Crystal  Case  Functional  Remark  Result
electron-impact cracking of Mg(NH2)2 gas to Mg(NH2)⁺ + NH2 + 2e⁻  -  B2GP-PLYP-D3(BJ)//ωB97X-D3(BJ)  not checked against measurements  thermodynamic threshold energy at 0 K 10.67 eV
two-layer H-MoTe2 slab with parallel orientation and AbA-BcB stacking order  registry given bottom first, anions in caps  r²SCAN+rVV10  not checked against measurements  VBM at K relative to the vacuum level above -5.074 eV; wavefunction weight on layer 1 from the bottom at the valence band edge Ev 1 %; wavefunction weight on layer 2 from the bottom at the valence band edge Ev 99 %; K-point conduction-band minimum (CBM) measured from the upper-surface vacuum level -3.940 eV; layer 1 character of the conduction-band minimum (bottom layer = 1) 100 %; layer 2 character of the conduction-band minimum (bottom layer = 1) 0.00 %